crystal; symmetry; system; method; remark; result
oxygen vacancy (V_O) in amorphous indium zinc oxide with In:Zn = 1:1; -; O site with 3 In + 1 Zn neighbours, averaged over 3 sites; HSE06; "a learned potential made the glass; probably too shallow; leaves out levels buried in the valence band; some of its traps are shallow in r2SCAN, and may ionise in a larger cell"; position of the filled Kohn-Sham defect state relative to the CBM, q = 0 -0.95 eV
hexagonal La2O3; P-3m1; Sn on La's site, charge -1, atom: O with 5 La at 2.41 to 2.85 Å, 3.1 Å from the defect; r²SCAN ΔSCF; such values missed their lab check; "O 1s XPS chemical shift vs. the equivalent site in the defect-free crystal -0.35 eV; O 1s core-level shift with respect to the site-averaged pristine bulk value -0.62 eV; initial-state O 1s binding-energy shift with respect to the corresponding site in the pristine crystal -0.34 eV; screening contribution to the O 1s binding-energy shift with respect to the corresponding site in the pristine crystal -0.01 eV"
amorphous SiO₂ with 4.1 OH per 100 Å² of surface; -; "reaction O-H* + Ru(acac)2(CO)2 → O-Ru(acac)(CO)2* + Hacac (Ru(acac)2(CO)2 = bis(acetylacetonato)dicarbonylruthenium) at a full inhibitor layer of bis(dimethylamino)dimethylsilane (bound by SiMe2(NMe2)2 + H* → SiC4H12N* + C2H7N; 2.1 per nm²), 1.45 nm² periodic slab model"; ωB97M-V//r²SCAN+rVV10; "not checked against measurements; one patch of a glass that a learned potential made; the slab has a lower form"; "reaction energy from the separated reactants to the adsorbed products 0.09 eV; ΔE_rxn (separated reactants → separated products) 1.45 eV"
hydroxylated monoclinic HfO2(-111), with 2.3 terminal OH and 2.3 bridging OH per nm²; -; etch step *Hf + *OH + HCl(g) → *Hf-Cl + H2O(g) (HCl turning OH into H2O), 1.31 nm² cell; RPBE//r²SCAN+rVV10; "not checked against measurements; a better way to the gas may need less; other bonds change too"; desorption energy of the volatile product 2.05 eV
AlN (wurtzite), La content 33.3% of cation sites; -; fully relaxed, single Al₃₂La₁₆N₄₈ SQS; r2SCAN; -; open-circuit longitudinal sound velocity along the c axis 7.07 km/s
CBrI₂⁺ formation from gas-phase CBrI₃ (e⁻ + CBrI₃ → CBrI₂⁺ + I + 2e⁻); -; -; PBE0-D3(BJ)//ωB97X-D3(BJ); -; thermochemical threshold Eth(0 K) 9.11 eV
CH₄ on the bare rhodium (111) surface; -; undissociated, 1.01 molecules/nm²; r²SCAN+rVV10; -; "adsorption-induced deformation energy of the surface 0.00 eV; distortion energy of the adsorbate, E_dist,ads 0.00 eV; interaction energy of the deformed adsorbate and surface -0.21 eV; ΔEc,nl on adsorption (nonlocal dispersion term) -0.14 eV; change in zero-point energy upon adsorption 0.00 eV; highest harmonic wavenumber of the adsorbate 3135 cm^-1"
Cu(111) (bare) versus SiOCH, represented by methylated amorphous SiO₂ with 2.8 Si–CH₃ and 1.4 OH per nm²; -; initial uptake of tris(dimethylamino)silane with no inhibitor, p_precursor = 10 Pa; transition-state theory on r²SCAN+rVV10 (no better than guessing on published processes); "this method missed its lab check on sticking probabilities; first steps on ideal surfaces, not a film's selectivity; one patch of a glass that a learned potential made; the slab may have a lower form; this approach missed its lab check on selectivity; uptake on Cu(111) may be too high; uptake on SiOCH may be too high"; "log10 uptake rate on Cu(111) minus log10 uptake rate on SiOCH at 150 °C 4.8; log10 uptake rate on Cu(111) minus log10 uptake rate on SiOCH at 250 °C 5.2; log10 uptake rate on Cu(111) minus log10 uptake rate on SiOCH at 350 °C 5.5"
interstitial Al in 42% H a-SiC:H; -; q = +1 e, averaged over the simulation cells; r²SCAN+rVV10 on r²SCAN geometries; "not checked against measurements; the glass is a bond-switching model; a lower path may be missing"; migration energy barrier to a distance of 10 Å, referenced to the lowest site 3.01 eV
wurtzite OZn; P6₃mc; Mo incorporated on the Zn sublattice (Mo_Zn), q = +4; r2SCAN; -; "average Bader charge of 4 O atoms 1.8 Å from the defect center -1.08 e; Bader charge of one O atom 2.3 Å from the defect center -1.27 e; average Bader charge of 3 Zn atoms 3.3 Å from the defect center 1.27 e; average Bader charge of 6 Zn atoms 3.4 Å from the defect center 1.28 e; Bader charge of one Zn atom 3.5 Å from the defect center 1.28 e; Bader charge of one Zn atom 5.5 Å from the defect center 1.23 e"
pristine Pt(111); -; inhibitor layer of butylphosphonic acid (bound by BuPO3H2 → PC4H10O3* + ½ H2), 1.67 nm² periodic slab model; r²SCAN+rVV10; this method missed its lab check on layers' densities and losses; differential reaction energy per molecule between coverages of 3.6 and 4.2 nm⁻² -1.85 eV
amorphous Al₂O₃ with 7.2 OH per 100 Å² of surface; -; "MoCl5 adsorbed on a full inhibitor layer of butylphosphonic acid (bound by BuPO3H2 + OH* → PC4H10O3* + H2O; 5.4 per nm²), less one molecule per cell,, 1.11 nm² periodic slab model"; rev-vdW-DF2//r²SCAN+rVV10; "not checked against measurements; includes a rearrangement of the surface; one patch of a glass that a learned potential made; the reference layer relaxed to a lower form; the slab has a lower form"; E_ads of the molecule (negative = bound) -1.21 eV
the gas-phase ion-pair formation e⁻ + SnClBr2 → SnClBr⁺ + Br⁻ + e⁻; -; -; B2GP-PLYP-D3(BJ)//ωB97X-D3(BJ); not checked against measurements; thermochemical threshold Eth(0 K) 7.81 eV
amorphous oxide with a metal composition of In:Ga:Zn = 1:3:2; -; "Ga atom (bonded to 4 O; 2.98 Å from the defect) at an O vacancy holding two H (charge +2; as one H on metal and a hydroxyl; the missing O was bonded to 2 Ga and 1 Zn; nearest metals Ga at 1.9 Å, Ga at 2.0 Å, Zn at 2.9 Å, Ga at 3.3 Å and Ga at 3.3 Å)"; LAK on r²SCAN geometries; "such values missed their lab check; a learned potential made the glass"; C_Q (e²qQ/h) of ⁷¹Ga -13.5 MHz
amorphous InGaZnO₄ quenched at 3 K/ps; -; "Zn atom (neighbours O at 1.92, 1.99 and 2.14 Å; H at 1.66 Å; nearest metal Ga at 2.94 Å; 1.66 Å from the defect) at an O vacancy holding two H (charge 0; as two H on metals; the missing O was bonded to 3 In and 1 Zn; nearest metals Zn at 1.9 Å, In at 2.2 Å, In at 2.2 Å, In at 2.3 Å and Ga at 3.1 Å)"; r2SCAN; "such values missed their lab check; a learned potential made the glass"; "⁶⁷Zn quadrupolar coupling constant C_Q 18.7 MHz; quadrupolar asymmetry parameter ηQ 0.27"
WSi2; I4/mmm; free-standing 1.14 nm thick (110) film, 5 atomic layers, 300 K, current along [1-10]; RPBE on rescaled r²SCAN geometries; not checked against measurements; "G_ball/W 6.47 G₀/nm; ballistic conductance normalised to cross-sectional area 0.437 ×10¹⁵ S/m²; ballistic G/A as a fraction of the bulk value 3.29; fraction of bulk conductivity at the same constant scattering time 1.81"
the reaction WOBr2* → WBr2* + O* on W(110); -; -; RPBE//rev-vdW-DF2; this method puts whole depositions too far uphill; energy change of the surface reaction, each species adsorbed on its own -1.02 eV
PF₃ overlayer on NiSi(010) (mixed Ni/Si termination, b < a < c); -; periodic surface cell of 1.16 square nanometres; r²SCAN+rVV10//rev-vdW-DF2; "not checked against measurements; the surface itself rearranges; at best metastable in rev-vdW-DF2; a forced packing, past saturation"; integral adsorption energy per adsorbate at 6.9 nm⁻² (negative if bound) -0.73 eV
aqueous cleavage of the Si-O bond of Si(SiH3)3-OH (a cluster model of silicon) by F⁻; -; microsolvated by 3 extra waters, 1 mol/L etchant, associative route; DLPNO-CCSD(T)/CBS//B3LYP-D4 plus ωB97M-V/SMD solvation; this method missed its lab check; "ΔG‡ at 25 °C (maximum rise in G from the reactants or any prior minimum) 92.2 kJ/mol; log10 of the Eyring rate constant per bond (s⁻¹) at 25 °C and 1 M etchant -3.4"
bare Cu(111); -; "reaction Ru(tmm)(CO)3 → Ru(CO)3* + tmm* (Ru(tmm)(CO)3 = tricarbonyl(trimethylenemethane)ruthenium) at a full inhibitor layer of benzenethiol (bound by PhSH → C6H5S* + ½ H2; 5.4 per nm²), less one molecule per cell,, 1.48 nm² cell"; optB88-vdW//r²SCAN+rVV10; "not checked against measurements; a lower path may exist; includes a rearrangement of the surface; the inhibitors move aside, over an unknown barrier; the top may be a constrained point on the way into the layer"; "TS energy relative to separated reactants 3.94 eV; ETS(inhibited) − ETS(uninhibited), each at its best site 4.04 eV"
the Σ7 (41-50) twin boundary in WC-type TaN; -; -; RPBE; "not checked against measurements; a lower structure may exist"; separation energy 2.91 J/m²
amorphous Si₃N₄ with surface densities of 4.3 NH₂ and 4.3 NH per nm²; -; "reaction N-H* + Ti(NMe2)4 → N-Ti(NMe2)3* + HNMe2 (Ti(NMe2)4 = tetrakis(dimethylamido)titanium) at a full inhibitor layer of acetylacetone (enol) (bound by Hacac + NH2* → C5H7O2* + NH3; 3.4 per nm²), less one molecule per cell,, 1.16 nm² periodic slab model"; HSE06-D3(BJ)//r²SCAN+rVV10; "not checked against measurements; a higher saddle may lie on the way; from a constrained structure, not a true saddle; its edge-sharing tetrahedra may be unusually reactive; one patch of a glass that a learned potential made; the slab has a lower form"; "TS energy relative to separated reactants 2.25 eV; activation barrier relative to the adsorbed state 2.73 eV; ETS(inhibited) − ETS(uninhibited), each at its best site 2.73 eV"
amorphous oxide with a metal composition of In:Ga:Zn = 4:2:3; -; "Zn atom (neighbours O at 1.99, 2.00 and 2.02 Å; H at 1.57 Å; nearest metal In at 3.06 Å; 1.57 Å from the defect) at interstitial H (charge -1; as H on metal; nearest metals Zn at 1.6 Å, In at 2.1 Å, In at 2.9 Å, In at 3.0 Å and In at 3.1 Å)"; HSE06 on r²SCAN geometries; "such values missed their lab check; a learned potential made the glass; usually not the lowest form at this charge"; "⁶⁷Zn quadrupolar coupling constant C_Q -25.5 MHz; quadrupolar asymmetry parameter ηQ 0.81"
a 5-atom Pt cluster on Ir(111); -; unreacted with the surface; PBEsol; "the same calculation in r2SCAN+rVV10 missed its lab check; a larger cell may hold a lower, longer shape"; energy of the heaped or upright form less the flat-lying form 0.88 eV